First-principles data

At the HSE06 level, substitutional antimony on the cadmium site (Sb_Cd) in ordered Mg0.75Cd0.25Te in P-43m, cubic (ordered phase of the alloy) shows a closest antimony–tellurium distance, charge state +2 of 2.88 Å, a Sb displacement from the ideal lattice site, charge state +2 of 0.01 Å, a closest antimony–tellurium distance, charge state +1 of 2.96 Å, a Sb displacement from the ideal lattice site, charge state +1 of 0.00 Å, a closest antimony–tellurium distance, charge state 0 of 2.93 Å and a Sb displacement from the ideal lattice site, charge state 0 of 0.83 Å.